Calculated properties

r²SCAN+rVV10 predicts that the ligand transfer F* + SiHCl(CH3)2 → H* + SiFCl(CH3)2, which hands H to a top Si atom (originally bonded to 3 O and 1 F) on a-SiO2 with an areal fluorine density of 4.1×10¹⁴ cm⁻² (1.45 nm² cell) (remark: one patch of a glass that a learned potential made; the surface is metastable, as it has a lower form) has a length of the new H-Si bond in the product of 1.46 Å.